| Formula | Case | Functional | Remark | Lower bound on the uptake rate on Co(0001) relative to that on SiO2 at 150 °C, as log10 | Lower bound on the uptake rate on Co(0001) relative to that on SiO2 at 250 °C, as log10 | Lower bound on the uptake rate on Co(0001) relative to that on SiO2 at 350 °C, as log10 | Upper limit of log10 of the uptake rate on Co(0001) over that on SiO2 at 150 °C | Upper limit of log10 of the uptake rate on Co(0001) over that on SiO2 at 250 °C | Upper limit of log10 of the uptake rate on Co(0001) over that on SiO2 at 350 °C |
|---|---|---|---|---|---|---|---|---|---|
| bare Co(0001) versus amorphous SiO2 with 4.1 OH per nm² | initial uptake of Mo(C6H6)2 with no inhibitor, precursor at 10 Pa | transition-state theory on rev-vdW-DF2//r2SCAN+rVV10 (no better than guessing on published processes) | this method missed its lab check on sticking probabilities; first steps on ideal surfaces, not a film's selectivity; one patch of a glass that a learned potential made; the limits are for a further step that takes 1 s or no time; the slab has a lower form; this approach missed its lab check on selectivity; uptake on Co(0001) may be too high; uptake on SiO2 may be too low | 4.5 | 4.5 | 4.4 | 7.9 | 9.8 | 11.1 |